RuP2O6 (C2/c), interstitial H
functional: the study of a defect (r2SCAN+rVV10, against HSE06's band edges, with one trapped carrier's self-interaction removed)
defect formation enthalpy at mid-gap E_F under the growth conditions most favourable to the defect: 1.09 eV

L12 TiPt3 (Pm-3m), (211) surface
functional: DFT-r2SCAN
surface energy: 2.3 J m⁻²